Calculated properties

With r2SCAN+rVV10, we obtain for orthorhombic cesium yttrium magnesium selenide CsYMgSe₃ in Cmcm a distance to the next valence band of 0.00 eV. With r2SCAN meta-GGA, we obtain for K2Dy(CO3)(PO4) in P21/m a distance to the next valence band of 0.00 eV. Calculations on orthorhombic C₁₂H₁₆F₆O₆ in P2₁2₁2 with r2SCAN+rVV10 yield a distance to the next valence band of 0.00 eV. Calculations on low-pressure Mg₃BN₃ with r2SCAN meta-GGA yield a distance to the next valence band of 0.00 eV.